* YBiO₄ (I4₁/amd, no. 141), (001) biaxial strain, ε_∥ = -2.4%, ε_⊥ = 0: DFT-r2SCAN electron effective mass m* 0.30 m_e
* IrGe (Pnma, no. 62): MACE-MPA-0 (machine-learned potential) bulk elastic modulus 168 GPa
* Zr2Pd2InBi (I-42d): DFT-PBEsol second-order elastic constant C13 90.63 GPa, second-order elastic constant C33 180.7 GPa, second-order elastic constant C44 58.14 GPa, Hill-averaged Poisson ratio 0.310, polycrystalline longitudinal elastic wave velocity v_l 4.563 km s⁻¹, polycrystalline transverse sound velocity 2.394 km s⁻¹
* MnGeO3 (C2/c), spins ferromagnetic: DFT-HSE06 calculated band gap E_g 2.2 eV
* Hf₇AlC₂N₂ (Pmm2, no. 25), at 16 GPa: BEEF-vdW near-Fermi-level density of states (DOS, window half-width ≈ 0.4 eV) 0.474 states/eV per atom
* SbAuF6 (R-3): DFT-PBEsol atomic volume 17 Å³/atom
* PbSnO₃ (I4/mcm, no. 140), -0.75% equibiaxial strain in (001): DFT-r2SCAN strain energy 1.482 meV atom⁻¹, mean in-plane stress σ_∥ (positive = tensile) -2.050 GPa
* La4AsPTe2 (Pmm2): optB86b-vdW near-Fermi-level density of states (DOS, window half-width ≈ 0.2 eV) 0.396 states/eV per atom